Calculated properties

Sc5As4Se [I4/m], neutral scandium interstitial, simulation box of 30 atoms by HISS => density of states N(E) averaged over approximately EF ± 0.4 eV 0.343 states/eV per atom
Ti5Pd2NiSi8 [Pm], Ta substituting for Ti (site 3 of 5), 20% Ta by MS2 => density of states N(E) averaged over approximately EF ± 0.4 eV 0.463 states/eV per atom
Sc3Ni8Sn [Cm], neutral vacancy on the nickel sublattice (site 1 of 4), simulation box of 36 atoms by DFT-LDA => density of states N(E) averaged over approximately EF ± 0.4 eV 0.876 states/eV per atom
CoPdNi2Si4 [Pm] by mBEEF (remark: doubtful: it includes the strain energy of another functional's geometry) => E_form -0.46 eV atom⁻¹
YNi4In [F-43m], cobalt-for-nickel substitution, 1 of 16 replaced by r2SCAN meta-GGA => a-axis lattice constant 6.999 Å, average distance from the impurity site to the 6 nearest atoms 2.457 Å, lattice volume change on a per-atom basis 0.431 %
Ni2InBi [P-6m2], antimony-for-bismuth substitution (site 1 of 2), 1 of 9 replaced by r²SCAN+SOC => density of states N(E) averaged over approximately EF ± 0.4 eV 0.593 states/eV per atom
Ca3Al2Si2 [Immm], (100) surface, 10.2 Å film by PET-OMat-S (machine-learned potential) => E_surf 1.05 J m-2
Hf3Ta4C7 [R-3m] by DFT (PBEsol) => density of states N(E) averaged over approximately EF ± 0.4 eV 0.246 states/eV per atom, modulus of rigidity (Hill average) 215.9 GPa, polycrystalline Young's modulus (Hill) 522.7 GPa, C11 573.2 GPa, C12 150.5 GPa, C13 177.4 GPa